{"compound": "orthorhombic GaAlTeS2", "space_group": "Cmc2_1", "method": "r²SCAN+D3(BJ)", "remark": "doubtful: the cell and its end members may not have kept one structure", "mixing energy relative to GaAlS3 and GaAlTe3 in the Cmc21 structure [meV atom⁻¹]": 68.85}